{"formula": "(010) In2B2As3Sb surface", "sg": "Cm, #8", "case": "7.4 Å slab", "xc": "HSEsol", "calculated E_gap [eV]": 0.77}
{"formula": "Mo2WMn6Si3", "sg": "C2/m, #12", "xc": "hybrid DFT (HSE06)", "calculated E_gap [eV]": 0.00}
{"formula": "Ag2Zn2TeO6", "sg": "C2/m", "case": "(010) surface, 13.8 Å film", "xc": "N12-SX", "calculated E_gap [eV]": 2.19}
{"formula": "LaAg2Al2", "sg": "I4/mmm, #139", "xc": "hybrid DFT (HSE06)", "calculated E_gap [eV]": 0.00}